First-principles data

NaScP2S6 in P-31c, no. 163, (0001) surface plane / r2SCAN / surface energy: 0.03 J/m2
columbite CaNb2O6 / the study of doping limits (r2SCAN, against HSE06's band edges) / p-type doping limit above the valence-band top: 1.76 eV
C4N5S3 in P21/c, no. 14 / a fit to the RPA's screening (on r2SCAN's bands) / inverse range of the screening: 1.26 Å⁻¹
PbSn in F-43m, no. 216 / r2SCAN+rVV10 / density: 7.14 g/cm³ / energy above competing phases: 161 meV/atom / cohesive energy: 3.12 eV/atom / states at Fermi level: 0.14 per eV per atom
Mn2Fe in I4/mmm, no. 139, (001) surface plane / r2SCAN / adsorption energy of O by r2SCAN: -1.32 eV / adsorption energy of N by r2SCAN: -1.29 eV / adsorption energy of N less that of O by r2SCAN: 0.034 eV
ScZr3N4 in Cmmm, no. 65 / r2SCAN / formation energy: -2.02 eV/atom
Cu7Si in Fm-3m, no. 225 / r2SCAN+rVV10 / elongation of the equilibrium shape: 1 / flatness of the equilibrium shape: 1 / share of the equilibrium shape on its main form of face: 55 % / mean surface energy of the equilibrium shape: 1.825 J/m² / formation energy of a 5 nm particle: 0.121 eV per atom / sphericity of the equilibrium shape: 0.94
GdCo2Ni2B in Cmm2, no. 35, (111) surface plane / RPBE / adsorption energy of whole N2 in RPBE: -0.61 eV
Sc3IrCu2 in P-3m1, no. 164 / r2SCAN / elongation of the equilibrium shape: 1 / flatness of the equilibrium shape: 1 / mean surface energy of the equilibrium shape: 1.53 J/m² / formation energy of a 5 nm particle: -0.386 eV per atom / sphericity of the equilibrium shape: 0.94
V3GaC in Cmcm, no. 63 / r2SCAN / elongation of the equilibrium shape: 1.05 / flatness of the equilibrium shape: 1.162 / share of the equilibrium shape on its main form of face: 40 % / mean surface energy of the equilibrium shape: 2.43 J/m² / formation energy of a 5 nm particle: -0.248 eV per atom / sphericity of the equilibrium shape: 0.92
RaSm2W4O16 in C2/c, (001) surface / r2SCAN (remark: 4f levels left out) / semilocal electron affinity: 1.76 eV / semilocal ionisation energy: 6.18 eV
Sc4Co3Ru in P4/mmm / r2SCAN / volume: 15.7 Å³/atom